Q: What does DFT (r2SCAN) give for B2 YIn (Pm-3m, No. 221)?
A: The ΔH$_{f}$ is -0.60 eV/atom.

Task: estimate the r2SCAN+rVV10 result for LiVMoO$_{6}$ (Cm, No. 8).
Answer: ΔH$_{f}$ -2.35 eV/atom